- slab model of the orthorhombic Pca21 Hf0.5Zr0.5O2 (001) surface (free-standing, 6 cation layers), polar axis c, Hf and Zr in alternate planes, 1×2 cell, with 2 × (OH⁻ added on the positive face and H⁺ added on the negative face), doped with 1 N for O and 1 F for O per 53 Å² cell, dopants in the middle layers: r²SCAN+rVV10 (remark: not checked against measurements) layer-resolved mean bond-vector change on doping, cation layer 1 from the positive polar surface 0.05 Å, layer-resolved mean bond-vector change on doping, cation layer 2 from the positive polar surface 0.08 Å, layer-resolved mean bond-vector change on doping, cation layer 3 from the positive polar surface 0.12 Å, layer-resolved mean bond-vector change on doping, cation layer 4 from the positive polar surface 0.05 Å, layer-resolved mean bond-vector change on doping, cation layer 5 from the positive polar surface 0.02 Å, layer-resolved mean bond-vector change on doping, cation layer 6 from the positive polar surface 0.01 Å
- slab model of the orthorhombic Pca21 ZrO2 (010) surface (free-standing, 6 cation layers), polar axis along c, 2×1 cell, no passivation, 2 Zr replaced by Al with 1 vacant O site(s) per 54 Å² cell, dopants in the middle layers: r²SCAN+rVV10 (remark: not checked against measurements; the doped film is only metastable) mean change on doping in the bond vectors of cation layer 1, counted from the surface, mean of both faces 0.20 Å, mean change on doping in the bond vectors of cation layer 2, counted from the surface, mean of both faces 0.45 Å, mean change on doping in the bond vectors of cation layer 3, counted from the surface, mean of both faces 0.56 Å
- a free-standing (-111) film of 6 cation layers cut from monoclinic (P21/c) ZrO2, bare, doped with 1 Sn for Zr per 44 Å² cell, dopants in the outermost cation layer: r²SCAN+rVV10 (remark: not checked against measurements) mean change on doping in the bond vectors of cation layer 1, counted from the face near the dopants 0.03 Å, mean change on doping in the bond vectors of cation layer 2, counted from the face near the dopants 0.02 Å, mean change on doping in the bond vectors of cation layer 3, counted from the face near the dopants 0.00 Å, mean change on doping in the bond vectors of cation layer 4, counted from the face near the dopants 0.00 Å, mean change on doping in the bond vectors of cation layer 5, counted from the face near the dopants 0.00 Å, mean change on doping in the bond vectors of cation layer 6, counted from the face near the dopants 0.00 Å